DFT results

1. yttrium nickel boride Y3Ni2B6 (space group #71): isotropic Eliashberg theory in PBEsol superconducting temperature by isotropic Eliashberg theory 0.4 K
2. cobalt rhodite (space group #11): r2SCAN+U volume 10.4 Å³ per atom
3. Hf3Ti intermetallic (space group #194), wavelength: 633, thickness: 10: DFT-r2SCAN yellowness b* 2, chroma C* 4, share of sunlight that a flat surface absorbs 42 %, transmittance of daylight through a film 10 nm thick 17 %, width of the hyperbolic range of photon energy 0.00 eV, contrast of the reflectance between polarisations at 633 nm 12 points
4. PbIn2S4 (space group Pnma), (302) surface: DFT-r2SCAN surface energy 0.43 J/m²
5. technetium iridium silicide TcIrSi3 (space group #60): DFT-r2SCAN volume 14.1 Å³ per atom
6. Ba4PtBi2 intermetallic (space group #122), (100) surface: r2SCAN+rVV10 ionization energy 3.16 eV
7. zinc tin phosphide Zn16SnP12 (space group #15): DFT-r2SCAN volume 19.0 Å³ per atom
8. silver mercury aluminum telluride AgHg2AlTe4 (space group #82), temperature: 300, bands: hse06, carriers: electrons, doping: 19: phonons at Γ and the response to a field (r2SCAN) static permittivity, as AMSET was given it 17.1, polar phonon's effective energy 11 meV
9. La2NiSe2S2 (space group #139), gap: HSE06, wavelength: 248, period: 100, width: 30, height: 150: PBEsol, with independent particles film's refractive index n at 248 nm 2.56, film's extinction coefficient k at 248 nm 2.30
10. KAl3SnP4 (space group P3m1), (0001) surface: r2SCAN+rVV10 (remark: may be polar) surface energy 0.54 J/m²
11. LiCaSn intermetallic (space group #194): DFT-PBEsol density 3.81 g/cm³, energy above competing phases 43 meV/atom, states at Fermi level 0.50 per eV per atom
12. platinum thorium selenide Pt2ThSe4 (space group #88): r2SCAN+D4 magnetic moment 0.00 μB per atom
13. Sc4Ru2ZnAl intermetallic (space group #123): r2SCAN, with independent particles film's extinction coefficient k at 365 nm 2.70, film's refractive index n at 365 nm 3.16
14. barium gadolinium osmium oxide Ba6Gd2Os3O18 (space group #12): DFT-r2SCAN theoretical band gap 0.00 eV
15. V2CH2 (space group P-3m1): DFT-r2SCAN resistivity at 300 K of a square wire 8 nm wide in r2SCAN 18.2 μΩ cm
16. MgIn2SnO6 (space group Ibca), temperature: 300, bands: hse06, carriers: electrons, doping: 19: perturbation theory (r2SCAN) electronic permittivity, as AMSET was given it 3.9
17. europium tantalum tungsten sulfide EuTa2WS6 (space group #174), temperature: 300: Boltzmann equation in PET-OMat, on a structure that the potential relaxed and DFT didn't mean lattice thermal conductivity at 300 K by the Boltzmann equation in a learned potential 11.78 W/(m K), lattice thermal conductivity in its best direction at 300 K by the Boltzmann equation in a learned potential 15.47 W/(m K), lattice thermal conductivity in its worst direction at 300 K by the Boltzmann equation in a learned potential 4.41 W/(m K), ratio of the best direction's lattice thermal conductivity to the worst's at 300 K by the Boltzmann equation in a learned potential 3.51, mean lattice thermal conductivity with one isotope of each element at 300 K by the Boltzmann equation in a learned potential 12.05 W/(m K), mean width of the phonons, as a share of their frequency, at 300 K by the Boltzmann equation in a learned potential 0.32 %
18. Cu2SCl (space group #122): DFT-r2SCAN contrast of the reflectance between polarisations at 555 nm 8 points
19. tantalum nickel silicide Ta11NiSi4 (space group #2): a learned potential, harmonic, on a structure that the potential relaxed and DFT didn't lowest optical phonon at Γ (negative if imaginary) by a learned potential 53 cm⁻¹, highest phonon at Γ without the LO shift by a learned potential 442 cm⁻¹, lowest phonon among the waves that double the cell (negative if imaginary) by a learned potential 41 cm⁻¹, most imaginary phonon (negative, or 0 if there is none) by a learned potential 0 cm⁻¹, top of the phonon spectrum by a learned potential 442 cm⁻¹, mean phonon frequency by a learned potential 195 cm⁻¹
20. SmMoO3 (space group Pnma): r2SCAN+U formation energy -2.94 eV per atom
21. monoclinic wolframite-type copper(II) tungstate: r2SCAN+U, with HSE06's ε∞ static dielectric constant 15.0
22. Sr4LaIr intermetallic (space group #87): r2SCAN, from the optical spectrum plasma energy of the free electrons 2.27 eV
23. lutetia (space group #167): DFT-r2SCAN theoretical least direct gap 4.60 eV; vs expt.: Lu2O3 (cubic, Ia-3): band gap = 5.8 eV
24. MgSnO2F2 (space group #51), element: Sn: r2SCAN, harmonic root-mean-square displacement of Sn along one axis at 298 K by r2SCAN 0.057 Å
25. Y2Bi12O14(TeO3)4Te2S (space group #42): r2SCAN+rVV10 shear modulus 32 GPa, Young's modulus 79 GPa
26. lutetium pyrogermanate (space group #43): r2SCANh electronic permittivity 3.27, lowest optical vibration at Γ -27 cm⁻¹, highest vibration at Γ, with the longitudinal shift 991 cm⁻¹
27. CuAu-type InGaP2: DD-r2SCANH with spin-orbit coupling excess of the least direct gap over the band gap by DD-r2SCANH 0.00 eV
28. Ba3LaLu2ScO9 (space group #146): DFT-r2SCAN formation energy -3.45 eV per atom
29. potassium palladium telluride K2Pd3Te4 (space group #129): DFT-HSE06 magnetic moment 0.00 μB per atom
30. scandium magnesium aluminum carbide ScMg3Al5C6 (space group #157): r2SCANh theoretical band gap 2.57 eV
31. Bi2MnO4 (space group Imm2): r2SCAN+U magnetic moment 0.00 μB per atom
32. GdFeNi4 intermetallic (space group #51): DFT-r2SCAN bulk modulus 152 GPa